Simulation summary

Calculations on a neutral Sn-on-Zr antisite in ZrRu2Sn in P4/mmm (32-atom cell, from the pure elements) with DFT-HSE06 (remark: doubtful: it includes the strain energy of another functional's geometry) yield a defect formation energy of 1.9 eV. With DFT-PBEsol, we obtain for neutral Ti_{Ga} (site 1 of 2) in TiGa₆ in P6₃/mmc (Ga-rich case, periodic cell with 28 atoms) a defect formation energy of 1.7 eV. Calculations on neutral Caᵢ in Ca₆MgGa in I4/mmm (32-atom supercell, referenced to the pure elements) with MACE-MPA-0 (machine-learned potential) (remark: doubtful: a label or description may not fit the structure that was computed) yield a defect formation energy of 0.9 eV. With DFT-r2SCAN, we obtain for neutral Pdᵢ in La₂IrPd₃Ga₄ in P4̄m2 (30-atom supercell, referenced to the pure elements) a defect formation energy of 0.6 eV. Calculations on neutral Yᵢ in La₂Y₂O in P4/mmm (30-atom supercell, referenced to the pure elements) with DFT-PBEsol yield a defect formation energy of 3.8 eV. Calculations on neutral Mn_{Cu} in CuMn₂Se₄ in Fd3̄m (28-atom supercell, referenced to the pure elements) with PET-OMat-S (machine-learned potential) yield a defect formation energy of 0.1 eV. Calculations on neutral v_{P} in SrCaPI in R3m (28-atom supercell, referenced to the pure elements) with PET-OMat-S (machine-learned potential) yield a defect formation energy of 3.7 eV. Calculations on neutral v_{Se} in BaAu₂SiSe₄ in I222 (32-atom supercell, referenced to the pure elements) with SevenNet-0 (machine-learned potential) yield a defect formation energy of 1.0 eV. With DFT-HSE06, we obtain for neutral Cuᵢ in La₃SO₃ in R3̄ (28-atom supercell, referenced to the pure elements) (remark: doubtful: the run may have ended in a false, metastable or unconverged electronic or spin state) a defect formation energy of 1.1 eV. Calculations on neutral v_{S} (next to 1 Ga and 3 In) in ordered In₂.₅Ga₀.₅S₄ in I4̄ (28-atom supercell, referenced to the pure elements) with r2SCAN+SOC (remark: doubtful: it includes the strain energy of another functional's geometry) yield a defect formation energy of 1.6 eV. Calculations on neutral v_{S} (site 4 of 5) in ordered TiMoS₂.₅Te₁.₅ in P3m1 (36-atom supercell, referenced to the pure elements) with r2SCAN+rVV10 yield a defect formation energy of 3.4 eV. With PET-OMAD-S (machine-learned potential), we obtain for neutral v_{Sb} in Au₇AgSn₂Sb₂ in C2/m (24-atom supercell, referenced to the pure elements) a defect formation energy of 1.0 eV. Calculations on neutral v_{Ta} in TaW₄MoN₆ in P3m1 (48-atom supercell, referenced to the pure elements) with DFT-PBEsol (remark: doubtful: a reported test of magnetic order or of stability may not show what is said of it) yield a defect formation energy of 0.0 eV. With r2SCAN+rVV10, we obtain for neutral v_{Ce} (20-fold site) in CeNiB₄ in I4/mmm (24-atom supercell, referenced to the pure elements) a defect formation energy of 6.1 eV. Calculations on neutral v_{Ca} (site 2 of 2) in CaF₂ in P6̄2m (F-rich case, periodic cell with 27 atoms) with r2SCAN+D3(BJ) (remark: doubtful: the cells may differ in a second way, such as a distortion that only some of them made, so their differences needn't come from the stated change) yield a defect formation energy of 1.2 eV. With DFT-PBEsol, we obtain for neutral v_{C} in Si₄CGe₃ in P4̄m2 (64-atom supercell, referenced to the pure elements) a defect formation energy of -0.1 eV. Calculations on neutral v_{Fr} in Fr₂PtH₄ in I4/mmm (28-atom supercell, referenced to the pure elements) with r2SCAN+rVV10 yield a defect formation energy of 4.1 eV. With PET-MAD-S 1.6 (machine-learned potential), we obtain for a neutral C interstitial in Mg5Rh6Sn in C2/m (36-atom cell, from the pure elements) a defect formation energy of 2.0 eV. Calculations on neutral v_{Zr} (site 1 of 2) in ordered Zr₃Ga₀.₅Al₀.₅ in P6̄m2 (24-atom supercell, referenced to the pure elements) with rev-vdW-DF2 (remark: doubtful: it includes the strain energy of another functional's geometry) yield a defect formation energy of 1.9 eV. With DFT-r2SCAN, we obtain for a neutral Sn-on-Sb antisite in Cu4SnSb in F-43m (24-atom cell, from the pure elements) a defect formation energy of -0.3 eV. Calculations on neutral Hᵢ in Ca₃Mg₇In₄ in P1̄ (28-atom supercell, referenced to the pure elements) with DFT-PBEsol yield a defect formation energy of 0.0 eV. With DFT-r2SCAN, we obtain for a neutral O vacancy (site 3 of 3) in BaCaHf2O6 in Imm2 (30-atom cell, from the pure elements) a defect formation energy of 7.0 eV. Calculations on neutral v_{N} (site 4 of 4) in Hf₄CN₃ in C2/m (48-atom supercell, referenced to the pure elements) with PET-OMAD-S (machine-learned potential) yield a defect formation energy of 3.3 eV. With SevenNet-l3i5 (machine-learned potential), we obtain for neutral Csᵢ in Cs₂Cu₃HfF₁₂ in R3̄m (36-atom supercell, referenced to the pure elements) (remark: not the ground state) a defect formation energy of -2.5 eV.